Computed values

Compound	Space group	Case	Theory	Remark	Result
gas-phase reaction MoO2Br2 + H2 → MoO2HBr + HBr	-	-	transition-state theory on ωB97M(2)//PBE0-D3(BJ)	not checked against measurements	log10(k′/s⁻¹), with k′ the pseudo-first-order rate constant at 100 Pa co-reactant and 200 °C -12.9; log10(k′/s⁻¹), with k′ the pseudo-first-order rate constant at 100 Pa co-reactant and 300 °C -9.9; log10(k′/s⁻¹), with k′ the pseudo-first-order rate constant at 100 Pa co-reactant and 400 °C -7.8
decomposition of surface-bound N2 to 2 surface-bound nitrogen atoms on Mo(110) already carrying 10.7 O per nm²	-	surface cell area 1.12 nm²	optB88-vdW//rev-vdW-DF2	not checked against measurements; the layer rearranges into a higher form than its reference, and a lower one may exist; the layer has a lower arrangement that the search missed	energy of reaction with all species adsorbed separately -2.26 eV
fluorinated α-Al2O3(0001), with 15.3 bridging F per nm²	-	etch step *AlF3 + *O + HF(g) + H2O(g) → *AlF3-F + *O-H + H2O(g) (HF splitting its H-F bond over AlF3 and O, with H2O as the proton's relay), 1.37 nm² surface cell	r2SCAN+rVV10	-	energy of the highest occupied state of the initial slab, referenced to vacuum -9.32 eV; slab conduction band minimum (CBM) including surface states, relative to vacuum, before reaction -1.61 eV
amorphous phase of In-Ga-Zn-O with 1:1:2 cation stoichiometry	-	O atom (bonded to 1 In, 1 Ga and 2 Zn; to 1 In, 1 Ga and 1 Zn without the defect; 3.95 Å from the defect) at an O vacancy holding one H (charge +1; as H on metal; the missing O was bonded to 2 In and 2 Zn; nearest metals In at 1.9 Å, Zn at 2.5 Å, In at 2.6 Å, Zn at 3.0 Å and Zn at 3.4 Å)	HSE06 on r2SCAN geometries	such values missed their lab check; a learned potential made the glass	¹⁷O quadrupole coupling C_Q (eQV_zz/h) -2.93 MHz
amorphous form of InGaZnO4	-	Zn atom (neighbours O at 1.89, 1.95 and 1.99 Å; nearest metal Zn at 2.89 Å; 2.05 Å from the defect) at an O vacancy holding one H (charge 0; as H on metal; the missing O was bonded to 1 In, 1 Ga and 1 Zn; nearest metals In at 1.9 Å, Zn at 2.0 Å, Ga at 2.3 Å, In at 2.8 Å and In at 3.5 Å)	DFT-r2SCAN	not checked against measurements; a learned potential made the glass; it may ionize in a larger cell; the isotropic part lacks core polarization; this form is never the stable one in HSE06	isotropic ⁶⁷Zn hyperfine coupling constant 143 MHz; smallest-magnitude principal value of the ⁶⁷Zn hyperfine tensor 135 MHz; ⁶⁷Zn HFC tensor principal value of intermediate magnitude 140 MHz; principal ⁶⁷Zn HFCC (largest in magnitude) 153 MHz
gaseous SeHMe	-	name: hydrido(methyl)selenium	B2GP-PLYP-D3(BJ)//ωB97X-D3(BJ)	not checked against measurements; the ion is at best metastable	adiabatic electron affinity for forming the anion as weakly bound fragments -0.48 eV
clean Si(001)-(2×1) surface, εxx = εyy = −1.5%	-	reaction SiH2Cl2(g) → SiH2Cl* + Cl* (dissociative adsorption; the two halves go to the two atoms of one dimer) at whichever two nearby dimer atoms give the lowest path (bare Si and bare Si), 2.29 nm² surface cell	r2SCAN+rVV10	-	Si-Si internuclear distance across the new bond in the optimized product structure 2.34 Å; d_Cl-Si (new bond, final state) 2.08 Å
the reaction BOC(CH3)(CHC(CH3)(O))* → acac* + B* on Ru(10-15)	-	acac: acetylacetonate	r2SCAN+rVV10//rev-vdW-DF2	the same calculation in rev-vdW-DF2 missed its lab check	activation energy from the adsorbed reactant 0.81 eV
amorphous Si3N4 with 4.3 NH2 and 4.3 NH per nm², carrying the product of N-H* + Ru(C6H6)(chd) → N-Ru(C6H6)(chd·H)*	-	reaction Ru(C6H6)(chd·H)* + H2 → RuH(C6H6)(chd·H)* + H* (with that H on an atom that held the fragment), 1.16 nm² cell	HSE06-D3(BJ)//r2SCAN+rVV10	not checked against measurements; its edge-sharing tetrahedra may be unusually reactive; one patch of a glass that a learned potential made; the precursor's own reaction is doubtful; the slab has a lower form	reaction energy to the adsorbed products, relative to the separated reactants -0.53 eV
amorphous SiO2/amorphous InGaZnO4 heterostructure	-	Ga atom (bonded to 5 O at 1.86 to 2.12 Å; 5.2 Å into the amorphous InGaZnO4 from the interface) in a stack	r2SCAN ΔSCF on HSE06 geometries	atoms' shifts narrowly missed their lab check; one small model of the interface	Ga 2p core-electron binding energy shift (ΔCEBE), with the a-InGaZnO4 interior average set to zero 0.01 eV
isolated neutral Cl–Ru atom pair	-	lowest state found, referenced to the free atoms	scalar-relativistic CCSD(T)	not checked against measurements	interaction energy at a separation of 0.35 Å 3711.1 eV; interaction energy at a separation of 0.4 Å 2588.2 eV; interaction energy at a separation of 0.45 Å 1847.9 eV; interaction energy at a separation of 0.5 Å 1358.0 eV; interaction energy at a separation of 0.6 Å 781.0 eV; interaction energy at a separation of 0.7 Å 474.7 eV
Pd3B	Pnma	-	RPBE//rev-vdW-DF2	not checked against measurements; counts from a falsely ferromagnetic state of an element	enthalpy of formation -0.3 eV per atom
amorphous phase of In-Ga-Zn-O with 1:4:1 cation stoichiometry	-	Ga atom (bonded to 4 O; 3.97 Å from the defect) at interstitial H (charge +1; as a hydroxyl; nearest metals Ga at 2.5 Å, Ga at 2.5 Å, Ga at 2.7 Å, Ga at 2.7 Å and Ga at 2.8 Å)	DFT-r2SCAN	not checked against measurements; a learned potential made the glass; without the cell's charged background, about 0.2 eV higher per unit of positive charge; with the core hole its sign may differ	initial-state chemical shift of the Ga 1s binding energy from its mean in the defect-free film -0.04 eV; initial-state chemical shift of the Ga 1s XPS binding energy from the same atom's defect-free value 0.10 eV
p-OSG (SiCOH) with 2 CH3 per 3 Si (cell composition Si27C18O45H54)	-	reaction Si-CH3 + H2O → Si-OH + CH4 of one molecule with one Si-CH3 bond, single typical site: bond length 1.84 Å, Si under attack with 3 O and 1 C neighbors, departing C with 3 H and 1 Si neighbors and angles to the bond of 111°, 111° and 112°	r2SCAN on r2SCAN+rVV10 geometries	the same calculation in r2SCAN+rVV10 missed its lab check on reaction energies; the glass is a bond-switching model	E(reacted glass) + E(gas-phase by-product) − E(pristine glass) − E(gas-phase reactant) -1.25 eV
YRhGa	Pnma	geometry optimized at the r²SCAN level, axis convention b < a < c	r2SCAN + spin-orbit coupling	-	ballistic-limit conductance per cross-sectional area, current crossing the (001) plane 0.221 ×10¹⁵ S/m²; ballistic-limit conductance per cross-sectional area, current crossing the (100) plane 0.431 ×10¹⁵ S/m²; ballistic-limit conductance per cross-sectional area, current crossing the (010) plane 0.614 ×10¹⁵ S/m²; ballistic-limit conductance per cross-sectional area, current crossing the (110) plane 0.604 ×10¹⁵ S/m²; ballistic-limit conductance per cross-sectional area, current crossing the (101) plane 0.359 ×10¹⁵ S/m²; ballistic-limit conductance per cross-sectional area, current crossing the (011) plane 0.551 ×10¹⁵ S/m²
amorphous phase of In-Ga-Zn-O with 2:1:1 cation stoichiometry	-	Zn atom (bonded to 5 O; to 4 O without the defect; 2.99 Å from the defect) at an O vacancy (charge +2; the missing O was bonded to 2 In and 1 Ga; nearest metals In at 2.2 Å, Ga at 2.7 Å, Zn at 2.7 Å, In at 2.7 Å and Zn at 3.0 Å)	DFT-r2SCAN	such values missed their lab check; a learned potential made the glass	⁶⁷Zn quadrupolar coupling constant C_Q 22.3 MHz; asymmetry parameter η of the electric field gradient tensor 0.80
TiAl	P4/mmm	free-standing 0.7 nm thick (110) film, indices of the four-atom cell, 5 atomic layers, both faces Al-terminated, 300 K, current along [001]	PBEsol on rescaled r2SCAN geometries	not checked against measurements; functionals differ widely on its moments	Sharvin conductance per unit width 5.46 G₀/nm; G_ballistic/A 0.606 ×10¹⁵ S/m²; bulk-normalized ballistic conductance per area 0.817; electrical conductivity normalized to the bulk value for the same constant relaxation time 0.580
amorphous HfO2 surface bearing 6.7 OH groups per nm²	-	(dimethylamino)trimethylsilane adsorbed, 1.19 nm² supercell	rev-vdW-DF2//r2SCAN+rVV10	not checked against measurements; one patch of a glass that a learned potential made	adsorption energy for molecular (undissociated) adsorption, negative if favourable -0.89 eV
gas-phase DEA pathway from WCl3(NH2) to the fragment anion NH2⁻ and its neutral counterpart WCl3	-	-	ωB97M-V//ωB97X-D3(BJ)	not checked against measurements	thermochemical onset at 0 K 2.93 eV
alpha-quartz silicon(IV) oxide	P3221	O self-interstitial, spin magnetic moments of 1 and 0 μB in charge states -1 and -2, respectively, metastable in charge state -1	DD-r2SCAN + one-dimensional multiphonon theory with HSE06 coupling	the repulsion is overstated; depends on where the coupling is taken; such values missed their lab check badly, and real capture can be far faster	direct MPE electron capture cross section at 300 K (initial charge -1) 3.4e-24 cm²
molybdenum monophosphide	P-6m2	free-standing [2-1-10] NW (diameter 0.48 nm), 4-atom Mo2P2 repeat unit, axial transport at 300 K	RPBE on rescaled r2SCAN geometries	not checked against measurements	Sharvin conductance 2.08 G₀; G_ballistic/A 0.894 ×10¹⁵ S/m²; bulk-normalized ballistic conductance per area 1.48; electrical conductivity normalized to the bulk value for the same constant relaxation time 0.650
h-BN-like GaN with 8.33% Sc substitution on the cation sublattice, layers constrained to be planar	-	on a wurtzite-phase (0001) template at -2% epitaxial strain, single quasirandom Ga44Sc4N48 supercell	r2SCAN+rVV10	-	mean net Bader charge of Ga 1.67 e; mean net Bader charge of Sc 1.91 e; mean net Bader charge of N -1.69 e
polar o-ZrO2 with 3.12% of the cations replaced by Ca and 1.56% of the O sites left vacant as compensation	-	(111) film with εxx = εyy = -1% in the film plane, one Zr31CaO63 SQS supercell, homogeneous reversal, former spacer layers carrying the polarization afterwards and former polar layers acting as spacers	DFT-PBEsol	not checked against measurements	polarization switching barrier 41.9 meV per formula unit; relative energy of the reversed state (initial state = 0, dopants not redistributed) 23.1 meV per formula unit; ferroelectric polarization Ps along c, half of the total reversal 2P_s 51.3 μC/cm2
dissociative (e,2e) reaction of gas-phase SnI leading to I⁺ and atomic Sn	-	-	CCSD(T)//ωB97X-D3(BJ)	not checked against measurements; an atom's spin-orbit lowering may be too small	thermochemical onset at 0 K 12.92 eV